Computed values

DD-r²SCANH with spin-orbit coupling gives orthorhombic GaLa3O6 [No. 36] a calculated band gap of 6.49 eV.